## Ca4GeN4 [P2_1/c], Sb at the Ge position, sublattice concentration 1/4
r²SCAN results
remark: doubtful
net spin moment of the cell: 0.377 μB
largest spin moment on one atom: 0.013 μB

## SnGeSiN4 [Pm], Al at the Sn position (site 1 of 2), sublattice concentration 1/4
GGA-PBE results
remark: doubtful
net spin moment of the cell: 0.174 μB
largest spin moment on one atom: 0.105 μB

## ZrTi4N5 [C2/m], Mo at the Ti position (site 2 of 2), sublattice concentration 1/12
r2SCAN+rVV10 results
density of states within about 0.4 eV of the Fermi level: 0.390 states/eV per atom

## La3YTa2Nb2O16 [C2]
MACE-MPA-0 (machine-learned potential) results
volume: 13.8 Å³/atom